CH3C(O)2CHCO adsorbed on Ir(100) / rev-vdW-DF2 / shortest O-Ir distance (adsorbate O, surface Ir) 2.00 Å / shortest C-Ir distance (adsorbate C, surface Ir) 2.01 Å / longest C-C bond length in the adsorbate 1.53 Å / longest C-O bond length in the adsorbate 1.52 Å